Relaxed structures from a DFT study of interstitial O near the interface of Al2O3 on Al0.25Ga0.75N(0001)

They can include metastable forms and reference structures, such as a clean host or a free molecule. Learned potentials proposed many of the starting structures, and made any amorphous part.

A periodic cell (Al71Ga56H4N75O80), relaxed in r2SCAN:
286
Lattice="11.4785 0 0 -0.4415 11.47 0 -0.3357 -0.4538 23.5157" pbc="T T T"
N 3.481 0.882 0.014
N 5.567 3.175 0.036
N 2.524 3.998 0.125
N 10.939 4.79 0.123
N 7.832 5.491 0.068
N 0.796 10.082 0.06
N 0.348 1.679 0.198
N 8.713 2.396 0.156
N 4.702 6.285 0.207
N 6.911 8.591 0.191
N 3.937 9.322 0.248
N 6.526 0.161 0.318
N 1.726 7.077 0.282
N 10.028 7.841 0.342
N 9.106 10.921 0.336
Al 5.164 1.454 0.726
Ga 2.173 2.175 0.724
Ga 7.338 3.716 0.691
Ga 10.466 3.001 0.755
Ga 4.314 4.46 0.772
Ga 1.212 5.25 0.81
Ga 9.559 5.996 0.817
Ga 6.53 6.761 0.785
Al 3.477 7.57 0.848
Ga 2.558 10.618 0.759
Ga 10.951 11.334 0.806
Al 8.273 0.717 0.884
Ga 0.346 8.349 0.857
Ga 8.655 9.093 0.908
Al 5.652 9.834 0.859
N 5.161 1.393 2.671
N 2.144 2.168 2.699
N 10.506 2.968 2.707
N 7.387 3.725 2.689
N 4.307 4.489 2.729
N 6.513 6.797 2.739
N 3.388 7.558 2.735
N 5.649 9.892 2.746
N 2.543 10.667 2.721
N 10.941 11.37 2.75
N 8.23 0.682 2.762
N 1.23 5.303 2.761
N 9.601 6.011 2.769
N 0.385 8.305 2.797
N 8.714 9.091 2.823
Al 6.492 0.183 3.34
Al 3.433 0.931 3.336
Ga 5.628 3.192 3.323
Ga 2.539 3.974 3.346
Ga 3.859 9.363 3.349
Ga 0.357 1.697 3.355
Ga 8.725 2.475 3.356
Ga 10.941 4.745 3.383
Ga 7.821 5.501 3.362
Ga 4.743 6.282 3.356
Al 1.674 7.044 3.378
Ga 10.059 7.805 3.385
Ga 6.94 8.579 3.408
Ga 0.8 10.114 3.398
Ga 9.155 10.892 3.394
N 6.514 0.18 5.24
N 3.398 0.898 5.253
N 0.308 1.724 5.313
N 8.779 2.478 5.313
N 5.638 3.215 5.281
N 2.538 3.978 5.298
N 10.922 4.707 5.342
N 7.805 5.545 5.315
N 4.789 6.315 5.313
N 1.66 7.037 5.275
N 10.028 7.839 5.335
N 3.833 9.388 5.3
N 0.82 10.128 5.343
N 9.167 10.84 5.346
N 6.982 8.562 5.358
Ga 8.279 0.682 5.924
Ga 5.169 1.43 5.902
Ga 2.094 2.195 5.946
Al 10.5 2.96 5.949
Ga 7.41 3.734 5.918
Ga 4.314 4.508 5.894
Ga 9.601 6.026 5.923
Al 6.525 6.807 5.912
Ga 3.424 7.582 5.918
Ga 0.342 8.328 5.937
Al 8.729 9.087 5.931
Ga 5.627 9.869 5.915
Al 2.546 10.634 5.926
Ga 11.385 -0.08 5.96
Ga 1.218 5.257 5.952
N 4.268 4.499 7.837
N 6.532 6.81 7.799
N 8.751 9.101 7.827
N 2.565 10.612 7.826
N -0.058 -0.045 7.918
N 8.284 0.711 7.881
N 5.158 1.448 7.852
N 2.058 2.237 7.925
N 10.498 2.91 7.859
N 7.439 3.702 7.87
N 1.251 5.233 7.925
N 9.617 6.013 7.866
N 3.433 7.628 7.87
N 0.346 8.319 7.884
N 5.584 9.879 7.862
Ga 5.629 3.237 8.437
Ga 4.758 6.304 8.418
Ga 6.96 8.621 8.443
Ga 6.502 0.196 8.499
Ga 3.392 0.928 8.51
Al 0.331 1.696 8.54
Al 8.749 2.453 8.463
Al 2.569 3.98 8.488
Ga 10.912 4.725 8.512
Ga 7.839 5.526 8.47
Ga 1.678 7.059 8.509
Ga 10.057 7.795 8.506
Al 3.855 9.384 8.472
Ga 0.806 10.098 8.536
Ga 9.193 10.89 8.494
N 8.78 2.471 10.347
N 4.771 6.284 10.339
N 5.61 3.269 10.374
N 2.652 3.999 10.4
N 7.811 5.538 10.418
N 6.937 8.701 10.38
N 3.858 9.426 10.368
N 9.215 10.892 10.439
N 6.464 0.21 10.46
N 3.364 0.901 10.481
N 0.306 1.694 10.488
N 10.885 4.703 10.482
N 1.699 7.048 10.478
N 10.062 7.762 10.452
N 0.848 10.051 10.501
Ga 7.41 3.717 10.922
Ga 1.24 5.231 10.93
Ga 5.125 1.513 11.023
Al 10.461 2.938 11.045
Al 4.392 4.561 10.977
Ga 6.507 6.869 10.968
Ga 3.498 7.61 10.973
Ga 8.75 9.115 10.988
Al 5.596 9.916 10.993
Ga 8.282 0.689 11.063
Ga 2.084 2.247 11.067
Al 2.55 10.607 11.107
Ga -0.058 -0.166 11.167
Ga 9.545 6.009 11.168
Ga 0.34 8.258 11.154
H 8.309 0.688 12.598
O 4.791 4.745 12.736
O 1.15 5.091 12.75
O 6.601 7.348 12.741
O 5.341 9.929 12.736
O 4.748 2.006 12.849
O 7.356 3.356 12.759
O 3.914 7.496 12.773
O 9.07 8.983 12.811
O 10.41 2.983 12.867
O 2.592 10.791 12.901
O 1.879 2.476 12.984
O 8.982 6.095 12.989
O -0.245 10.776 12.977
O 0.216 7.905 13.051
Al 5.714 3.362 13.629
Al 8.171 7.663 13.551
Al 0.506 3.642 13.657
Al 4.06 6.028 13.75
Al 5.334 8.323 13.705
Al 8.782 2.843 13.756
Al 4.165 10.759 13.837
Al 0.824 6.459 13.944
Al 10.596 9.248 13.9
Al 3.323 2.177 13.975
Al 1.157 11.169 14.184
O -0.395 5.249 14.548
O 8.71 1.273 14.628
O 2.511 6.076 14.603
O 5.571 0.396 14.832
O 4.181 3.511 14.848
Al 9.311 5.69 14.763
O 6.951 8.573 14.763
O 4.245 9.322 14.874
O 3.124 0.69 14.979
O 5.098 6.765 14.953
O 9.496 7.57 14.957
O 0.458 0.791 15.078
O 6.709 2.903 15.095
O 9.04 3.936 15.085
O 0.753 9.67 15.085
O 9.484 10.19 15.107
Al 10.187 0.443 15.267
Al 7.07 1.081 15.447
O 0.857 3.325 15.392
O 7.535 5.829 15.585
O 0.504 7.203 15.778
Al 8.011 9.546 15.841
Al 6.529 7.239 16.025
Al 7.5 4.119 16.21
Al -0.184 4.631 16.253
Al 2.633 6.364 16.318
Al 4.535 0.754 16.359
O 7.29 11.014 16.428
Al 0.581 1.906 16.558
Al 4.381 3.819 16.592
Al 4.075 9.063 16.575
O 0.899 6.086 16.684
Al 0.953 8.916 16.662
O 10.322 1.304 16.783
O 9.861 5.709 16.825
O 2.635 8.061 16.779
Al 9.638 7.487 16.863
O 6.173 1.35 17.048
O 7.983 8.174 16.986
O 3.82 2.244 17.141
O 5.342 7.96 17.239
O 5.94 4.39 17.255
O 3.28 5.068 17.292
O 10.743 8.811 17.311
O 3.983 10.678 17.321
O -0.164 3.423 17.564
O 8.527 3.731 17.677
Al 7.174 0.294 17.949
O 1.531 1.308 17.994
Al 9.619 2.389 17.968
O 1.535 9.736 18.295
Al 9.092 5.27 18.577
O 8.495 1.121 18.664
Al 3.251 2.213 18.817
O 9.707 7.092 18.879
Al 5.068 7.587 18.955
Al 10.273 9.232 18.972
Al 1.535 -0.14 19.053
Al 5.881 4.54 19.076
O 5.913 10.715 19.11
O 2.102 3.585 19.217
Al 2.916 5.214 19.248
O 8.679 10.034 19.229
Al 4.103 10.57 19.239
O -0.63 10.934 19.185
O 4.633 5.921 19.296
O 1.635 6.545 19.285
O 3.745 8.736 19.282
Al 0.281 3.368 19.358
O 3.395 0.502 19.473
O 10.565 2.068 19.489
O 4.774 3.182 19.537
O 10.648 4.842 19.518
Al 1.933 8.361 19.488
Al 9.852 0.398 19.58
O 7.524 5.121 19.582
Al -0.216 6.583 19.74
Al 7.11 9.6 19.737
O 6.497 8.008 19.817
O 0.099 8.426 19.96
O 1.589 -0.385 21.003
O 6.702 1.985 21.219
O 0.539 3.523 21.234
O 3.02 5.049 21.171
O 3.983 10.523 21.206
O 9.291 0.528 21.302
O 2.041 8.547 21.326
O 3.386 2.194 21.426
Al 5.212 2.838 21.42
O 5.776 4.672 21.412
Al 3.166 0.362 21.548
O 8.922 3.76 21.477
Al 7.577 5.042 21.517
O 10.803 6.286 21.488
O 7.225 9.673 21.508
O 8.006 6.837 21.614
O 4.816 7.546 21.598
O 10.008 9.19 21.633
Al 0.469 9.494 21.623
Al 10.579 4.456 21.727
Al 8.319 2.032 21.777
Al 2.231 3.552 21.761
Al 6.614 7.988 21.764
Al 4.454 5.806 21.858
Al 3.655 8.906 21.895
Al 9.609 7.459 22.034
Al 8.739 10.393 22.034
H 0.004 1.205 22.692
H 6.218 -0.312 22.807
H 1.356 6.647 22.777

A periodic cell (Al71Ga56H4N75O80), relaxed in r2SCAN:
286
Lattice="11.4785 0 0 -0.4415 11.47 0 -0.3357 -0.4538 23.5157" pbc="T T T"
N 3.488 0.888 0.028
N 5.575 3.179 0.047
N 2.525 3.999 0.129
N 10.946 4.793 0.123
N 7.841 5.495 0.073
N 0.794 10.092 0.071
N 0.352 1.682 0.202
N 8.718 2.399 0.159
N 4.708 6.29 0.209
N 6.92 8.595 0.194
N 6.532 0.166 0.324
N 1.732 7.081 0.282
N 10.038 7.844 0.332
N 3.949 9.332 0.264
N 9.108 10.923 0.334
Al 5.171 1.459 0.735
Ga 2.177 2.178 0.73
Ga 7.345 3.72 0.694
Ga 10.471 3.005 0.755
Ga 4.318 4.465 0.771
Ga 1.217 5.254 0.809
Ga 9.568 6 0.814
Ga 6.536 6.764 0.784
Al 3.484 7.575 0.848
Ga 2.562 10.624 0.765
Ga 10.95 11.34 0.811
Al 8.279 0.721 0.887
Ga 0.352 8.352 0.856
Ga 8.665 9.093 0.905
Al 5.664 9.838 0.868
N 5.167 1.392 2.68
N 2.148 2.166 2.706
N 10.511 2.966 2.709
N 7.394 3.724 2.693
N 4.311 4.488 2.731
N 6.518 6.797 2.74
N 3.393 7.558 2.736
N 2.547 10.668 2.727
N 8.235 0.682 2.765
N 1.235 5.302 2.762
N 9.608 6.012 2.768
N 0.39 8.305 2.798
N 8.721 9.09 2.822
N 5.657 9.893 2.754
N 10.943 11.37 2.754
Al 6.498 0.183 3.346
Al 3.439 0.93 3.34
Ga 5.634 3.192 3.323
Ga 2.543 3.973 3.345
Ga 3.865 9.363 3.348
Ga 0.361 1.696 3.358
Ga 8.731 2.474 3.358
Ga 10.946 4.743 3.38
Ga 7.827 5.5 3.359
Ga 4.747 6.281 3.352
Al 1.678 7.043 3.376
Ga 10.065 7.805 3.384
Ga 6.947 8.578 3.407
Ga 0.804 10.114 3.398
Ga 9.159 10.891 3.395
N 6.52 0.176 5.246
N 3.404 0.894 5.259
N 0.311 1.718 5.318
N 8.783 2.472 5.319
N 5.644 3.211 5.283
N 2.542 3.971 5.298
N 10.926 4.699 5.34
N 7.809 5.539 5.312
N 4.793 6.31 5.31
N 1.663 7.031 5.274
N 10.032 7.835 5.336
N 3.837 9.385 5.3
N 0.824 10.124 5.346
N 9.17 10.837 5.348
N 6.985 8.559 5.359
Ga 8.284 0.676 5.93
Ga 5.175 1.426 5.904
Ga 2.096 2.187 5.948
Ga 7.415 3.729 5.918
Ga 4.318 4.502 5.889
Ga 1.22 5.249 5.947
Ga 9.605 6.018 5.915
Al 6.529 6.801 5.906
Ga 3.428 7.578 5.911
Ga 0.346 8.323 5.935
Al 8.731 9.084 5.927
Ga 5.63 9.866 5.916
Al 2.55 10.629 5.926
Ga 11.387 -0.086 5.962
Al 10.504 2.953 5.952
N 4.271 4.49 7.832
N 6.536 6.801 7.793
N 8.75 9.098 7.822
N 2.57 10.604 7.828
N -0.056 -0.056 7.922
N 8.288 0.7 7.893
N 5.164 1.442 7.855
N 2.059 2.222 7.929
N 10.502 2.898 7.866
N 7.444 3.693 7.872
N 1.253 5.216 7.922
N 9.62 6.001 7.856
N 3.435 7.621 7.862
N 0.35 8.311 7.885
N 5.583 9.873 7.866
Ga 5.633 3.233 8.437
Ga 4.758 6.296 8.406
Ga 6.96 8.611 8.432
Ga 6.503 0.189 8.508
Ga 3.401 0.92 8.511
Al 0.332 1.68 8.549
Al 8.753 2.443 8.468
Al 2.574 3.965 8.479
Ga 10.911 4.715 8.509
Ga 7.844 5.519 8.464
Ga 1.685 7.042 8.494
Ga 10.052 7.785 8.486
Al 3.855 9.372 8.474
Ga 0.811 10.092 8.534
Ga 9.199 10.879 8.504
N 4.766 6.278 10.322
N 8.784 2.458 10.354
N 5.614 3.27 10.374
N 2.657 3.975 10.393
N 7.818 5.532 10.412
N 10.046 7.752 10.422
N 6.932 8.686 10.365
N 3.854 9.407 10.375
N 6.462 0.2 10.476
N 3.378 0.892 10.482
N 0.306 1.666 10.507
N 10.882 4.692 10.485
N 1.702 7.013 10.459
N 0.861 10.038 10.504
N 9.223 10.873 10.458
Ga 7.416 3.714 10.913
Ga 1.239 5.195 10.904
Ga 6.5 6.852 10.947
Ga 5.13 1.522 11.04
Al 4.39 4.563 10.976
Ga 3.493 7.585 10.98
Ga 8.737 9.09 10.975
Al 5.598 9.895 10.985
Ga 8.285 0.677 11.071
Ga 2.089 2.226 11.059
Al 10.464 2.925 11.051
Ga 0.334 8.232 11.088
Al 2.564 10.604 11.114
Ga -0.049 -0.211 11.204
Ga 9.545 6.01 11.179
H 8.32 0.679 12.605
O 4.763 4.783 12.725
O 1.191 4.977 12.739
O 6.572 7.308 12.719
O 5.349 9.864 12.725
O 7.361 3.381 12.753
O 3.845 7.444 12.79
O 9.017 8.938 12.803
O 4.749 2.084 12.857
O 10.414 2.98 12.878
O 0.133 7.764 12.914
O 2.629 10.858 12.913
O 1.868 2.399 12.991
O 8.985 6.085 13.007
O -0.172 10.66 13.035
Al 5.724 3.439 13.615
Al 8.12 7.613 13.551
Al 0.515 3.563 13.684
Al 5.304 8.245 13.7
Al 8.776 2.858 13.752
Al 3.97 5.989 13.83
Al 0.834 6.385 13.78
Al 4.202 10.694 13.817
Al 10.505 9.103 13.895
Al 3.344 2.28 13.986
Al 1.63 -0.082 14.12
O 8.667 1.288 14.623
O -0.364 5.371 14.613
O 2.387 6.179 14.681
O 6.954 8.542 14.75
O 5.513 0.394 14.808
O 4.141 3.672 14.836
Al 9.328 5.705 14.805
O 5.095 6.751 14.927
O 4.241 9.279 14.862
O 0.375 0.889 14.983
O 3.06 0.865 15.018
O 9.566 7.597 14.972
O 6.662 2.925 15.093
O 9.03 3.949 15.067
O 0.55 8.856 15.064
O 9.487 10.187 15.096
Al 10.139 0.447 15.256
Al 7.019 1.088 15.426
O 0.884 3.384 15.414
O 1.313 10.099 15.433
O 7.515 5.845 15.52
Al 8.005 9.535 15.827
Al 6.502 7.23 16.02
Al 7.495 4.14 16.193
Al -0.117 4.755 16.345
Al 4.478 0.778 16.351
O 7.264 11.006 16.391
Al 0.549 1.939 16.544
Al 2.34 6.348 16.451
Al 4.356 3.905 16.597
Al 4.013 9.036 16.558
O 10.312 1.259 16.789
O 9.737 5.708 16.823
O 2.542 8.069 16.826
O 0.73 6.14 16.942
Al 9.649 7.493 16.931
Al 1.002 9.05 16.883
O 6.138 1.333 17.027
O 7.984 8.174 16.981
O 3.827 2.307 17.136
O 5.936 4.444 17.248
O 5.311 7.961 17.226
O 3.265 5.126 17.32
O 3.928 10.674 17.291
O 10.783 8.818 17.362
O -0.22 3.405 17.546
O 8.488 3.704 17.672
Al 7.153 0.283 17.92
Al 9.605 2.378 17.949
O 1.506 1.307 17.973
O 1.58 9.787 18.446
O 8.474 1.104 18.646
Al 9.077 5.251 18.566
Al 3.274 2.246 18.814
O 9.718 7.116 18.885
Al 5.067 7.587 18.946
Al 10.259 9.211 19.038
Al 1.515 -0.08 19.116
Al 5.889 4.554 19.072
O 5.884 10.71 19.082
O 2.097 3.587 19.217
O 8.663 10.031 19.231
Al 4.064 10.574 19.215
O -0.639 10.924 19.228
Al 0.268 3.362 19.337
Al 2.922 5.22 19.259
O 4.647 5.926 19.325
O 3.754 8.732 19.305
O 1.687 6.558 19.4
O 3.39 0.54 19.474
O 10.545 2.062 19.483
O 4.784 3.197 19.54
O 10.642 4.84 19.497
Al 9.831 0.394 19.572
O 7.529 5.125 19.586
Al 1.957 8.354 19.577
Al -0.183 6.568 19.707
Al 7.086 9.614 19.734
O 6.496 8.011 19.812
O 0.115 8.417 19.994
O 1.58 -0.336 21.043
O 6.702 1.989 21.227
O 0.537 3.518 21.225
O 3.04 5.03 21.186
O 3.979 10.543 21.202
O 9.277 0.53 21.299
O 3.4 2.205 21.442
Al 5.217 2.851 21.427
O 5.789 4.676 21.427
O 2.048 8.59 21.383
O 8.925 3.762 21.48
Al 7.585 5.046 21.521
O 10.806 6.275 21.47
O 7.208 9.684 21.507
Al 3.177 0.381 21.564
O 8.011 6.843 21.614
O 4.821 7.558 21.614
O 9.999 9.197 21.621
Al 0.469 9.523 21.641
Al 10.584 4.456 21.723
Al 8.32 2.037 21.777
Al 2.229 3.55 21.762
Al 6.618 7.992 21.761
Al 4.463 5.812 21.855
Al 3.677 8.931 21.913
Al 9.622 7.456 22.02
Al 8.727 10.397 22.031
H 0.013 1.205 22.696
H 6.224 -0.306 22.813
H 1.362 6.65 22.777

A periodic cell (Al71Ga56H4N75O80, charge -1, net moment 1 μB), relaxed in r2SCAN:
286
Lattice="11.4785 0 0 -0.4415 11.47 0 -0.3357 -0.4538 23.5157" pbc="T T T"
N 3.486 0.883 0.025
N 5.573 3.175 0.05
N 2.524 3.993 0.127
N 10.944 4.792 0.109
N 7.839 5.493 0.074
N 0.797 10.09 0.064
N 0.35 1.681 0.197
N 8.716 2.397 0.157
N 4.709 6.287 0.202
N 6.919 8.592 0.19
N 3.945 9.33 0.247
N 6.531 0.165 0.318
N 1.732 7.08 0.273
N 10.038 7.842 0.323
N 9.106 10.921 0.331
Al 5.167 1.457 0.73
Ga 2.177 2.174 0.725
Ga 10.47 3.006 0.744
Ga 7.343 3.718 0.69
Ga 4.316 4.463 0.764
Ga 1.214 5.251 0.795
Ga 9.57 5.999 0.804
Ga 6.534 6.763 0.778
Al 3.485 7.575 0.835
Ga 0.351 8.352 0.846
Ga 2.562 10.62 0.755
Ga 10.951 11.337 0.801
Al 8.277 0.719 0.881
Ga 8.665 9.089 0.896
Al 5.66 9.836 0.854
N 5.166 1.394 2.678
N 2.147 2.169 2.702
N 10.51 2.97 2.702
N 7.393 3.726 2.692
N 4.31 4.491 2.727
N 6.517 6.8 2.735
N 3.393 7.563 2.726
N 5.655 9.897 2.744
N 2.547 10.672 2.721
N 10.943 11.375 2.748
N 8.233 0.686 2.761
N 1.234 5.306 2.752
N 9.607 6.015 2.761
N 0.389 8.309 2.79
N 8.72 9.093 2.816
Al 6.497 0.187 3.342
Al 3.437 0.935 3.338
Ga 5.633 3.196 3.321
Ga 2.543 3.977 3.339
Ga 4.746 6.285 3.346
Ga 3.864 9.368 3.341
Ga 0.36 1.701 3.354
Ga 8.731 2.477 3.356
Ga 10.946 4.746 3.373
Ga 7.827 5.503 3.353
Al 1.678 7.047 3.367
Ga 10.064 7.808 3.377
Ga 6.945 8.582 3.4
Ga 0.803 10.119 3.392
Ga 9.158 10.896 3.389
N 6.52 0.185 5.244
N 3.402 0.905 5.257
N 0.311 1.729 5.315
N 8.785 2.479 5.318
N 5.643 3.219 5.281
N 2.542 3.979 5.292
N 10.926 4.706 5.331
N 7.808 5.547 5.307
N 4.793 6.318 5.304
N 1.663 7.042 5.264
N 10.03 7.843 5.329
N 3.837 9.397 5.293
N 0.824 10.136 5.34
N 9.17 10.848 5.341
N 6.984 8.568 5.352
Ga 8.284 0.685 5.935
Ga 5.174 1.435 5.907
Ga 7.415 3.737 5.918
Ga 4.316 4.511 5.891
Ga 1.22 5.258 5.941
Ga 9.606 6.024 5.91
Al 6.529 6.81 5.903
Ga 3.429 7.589 5.904
Ga 0.346 8.335 5.928
Al 8.729 9.095 5.921
Ga 5.629 9.875 5.916
Al 2.55 10.641 5.925
Ga 11.386 -0.073 5.961
Ga 2.095 2.2 5.954
Al 10.506 2.964 5.956
N 4.268 4.503 7.832
N 9.623 6.008 7.846
N 6.537 6.812 7.788
N 3.439 7.638 7.849
N 8.746 9.117 7.811
N 2.572 10.624 7.825
N -0.059 -0.037 7.919
N 8.289 0.713 7.898
N 5.163 1.456 7.858
N 2.057 2.242 7.935
N 10.505 2.914 7.869
N 7.444 3.703 7.87
N 1.253 5.234 7.905
N 0.348 8.33 7.873
N 5.582 9.887 7.864
Ga 5.632 3.247 8.444
Ga 4.757 6.312 8.407
Ga 6.961 8.624 8.432
Ga 6.501 0.202 8.516
Ga 3.398 0.94 8.524
Al 8.757 2.458 8.475
Al 2.566 3.991 8.494
Ga 10.922 4.734 8.521
Ga 7.847 5.529 8.464
Ga 1.687 7.057 8.48
Ga 10.044 7.798 8.469
Al 3.853 9.387 8.475
Ga 0.811 10.114 8.529
Ga 9.202 10.891 8.515
Al 0.332 1.695 8.565
N 4.765 6.297 10.32
N 8.792 2.478 10.359
N 5.614 3.288 10.377
N 2.645 4.02 10.402
N 7.823 5.544 10.407
N 1.708 7.049 10.422
N 10.031 7.766 10.391
N 6.933 8.699 10.362
N 3.852 9.424 10.374
N 6.46 0.214 10.483
N 3.37 0.923 10.494
N 0.306 1.681 10.522
N 10.899 4.716 10.491
N 0.862 10.071 10.489
N 9.23 10.884 10.47
Ga 7.419 3.731 10.924
Ga 6.502 6.861 10.94
Al 4.387 4.583 10.984
Ga 1.244 5.262 10.969
Ga 3.485 7.599 10.992
Ga 0.328 8.26 11.031
Ga 8.739 9.098 10.988
Al 5.597 9.902 10.987
Ga 8.29 0.692 11.071
Ga 5.125 1.542 11.057
Ga 2.08 2.273 11.084
Al 10.476 2.953 11.067
Al 2.563 10.626 11.121
Ga -0.04 -0.205 11.245
Ga 9.555 6.027 11.184
H 8.321 0.699 12.604
O 4.761 4.789 12.726
O 6.562 7.295 12.711
O 5.349 9.836 12.722
O 7.37 3.386 12.761
O 1.185 5.19 12.797
O 3.811 7.422 12.803
O 0.098 7.827 12.807
O 9.008 8.926 12.81
O 4.748 2.107 12.865
O 10.426 3.053 12.883
O 2.646 10.854 12.914
O 1.873 2.575 12.981
O 8.975 6.066 12.998
O -0.15 10.632 13.067
Al 5.73 3.452 13.622
Al 8.105 7.599 13.551
Al 0.508 3.762 13.704
Al 5.289 8.213 13.704
Al 8.798 2.856 13.752
Al 4.207 10.666 13.816
Al 3.93 5.96 13.86
Al 10.542 9.02 13.904
Al 3.322 2.335 13.976
Al 0.807 6.643 13.967
Al 1.667 -0.17 14.207
O 8.697 1.271 14.608
O -0.366 5.401 14.641
O 6.934 8.527 14.75
O 5.535 0.362 14.791
O 4.149 3.712 14.844
Al 9.304 5.688 14.811
O 2.395 6.158 14.768
O 5.097 6.728 14.913
O 4.239 9.25 14.86
O 0.407 0.853 15.006
O 3.088 0.92 14.998
O 9.437 7.555 14.971
O 6.664 2.905 15.093
O 9.032 3.932 15.082
O 0.401 8.193 15.116
O 9.531 10.136 15.104
Al 10.17 0.406 15.249
Al 7.038 1.063 15.405
O 0.853 3.39 15.419
O 7.485 5.808 15.541
O 1.48 10.11 15.486
Al 8.022 9.496 15.809
Al 6.48 7.214 16.019
Al 7.49 4.113 16.208
Al 4.487 0.766 16.323
Al -0.143 4.728 16.364
O 7.298 10.985 16.367
Al 0.549 1.926 16.528
Al 2.324 6.295 16.525
Al 4.37 3.892 16.61
Al 3.958 9.02 16.551
Al 0.964 8.98 16.714
O 10.315 1.232 16.783
O 9.725 5.688 16.825
O 2.538 8.005 16.895
O 6.156 1.306 17.005
Al 9.609 7.469 16.951
O 7.951 8.163 17
O 3.849 2.292 17.134
O 0.741 6.018 17.08
O 5.283 7.945 17.22
O 5.943 4.419 17.269
O 10.75 8.799 17.335
O 3.946 10.666 17.286
O 3.288 5.088 17.371
O -0.241 3.37 17.558
O 8.487 3.68 17.685
Al 7.168 0.251 17.893
Al 9.609 2.352 17.943
O 1.522 1.323 17.975
O 1.547 9.76 18.389
O 8.476 1.077 18.638
Al 9.075 5.227 18.576
Al 3.246 2.224 18.789
O 9.706 7.065 18.881
Al 5.057 7.582 18.939
Al 10.295 9.238 18.997
Al 1.532 -0.111 19.068
Al 5.882 4.544 19.085
O 5.903 10.69 19.07
O 2.09 3.568 19.241
O 8.685 10.013 19.242
Al 4.081 10.57 19.196
O -0.631 10.94 19.208
Al 0.265 3.333 19.34
Al 2.924 5.201 19.278
O 3.758 8.739 19.317
O 4.65 5.923 19.358
O 1.702 6.548 19.436
O 3.394 0.523 19.464
O 10.531 2.048 19.495
O 4.772 3.189 19.548
O 10.637 4.807 19.528
Al 1.946 8.358 19.519
Al 9.83 0.383 19.575
O 7.526 5.107 19.595
Al -0.175 6.551 19.682
Al 7.101 9.589 19.718
O 6.492 7.996 19.808
O 0.099 8.406 19.971
O 1.581 -0.347 21.026
O 6.696 1.976 21.231
O 0.532 3.487 21.237
O 3.042 5.009 21.199
O 3.992 10.545 21.203
O 9.272 0.521 21.301
O 3.401 2.187 21.449
Al 5.209 2.839 21.415
O 5.791 4.662 21.433
O 2.041 8.591 21.353
Al 3.175 0.367 21.548
O 8.918 3.753 21.484
Al 7.584 5.038 21.519
O 10.814 6.273 21.462
O 7.215 9.67 21.496
O 8.012 6.836 21.614
O 4.822 7.554 21.617
O 10.01 9.195 21.632
Al 0.472 9.514 21.622
Al 10.583 4.452 21.692
Al 8.317 2.028 21.773
Al 2.226 3.529 21.756
Al 4.466 5.806 21.842
Al 6.617 7.984 21.753
Al 3.669 8.926 21.884
Al 9.629 7.451 22.005
Al 8.729 10.386 22.025
H 0.014 1.207 22.69
H 6.218 -0.303 22.807
H 1.359 6.649 22.768
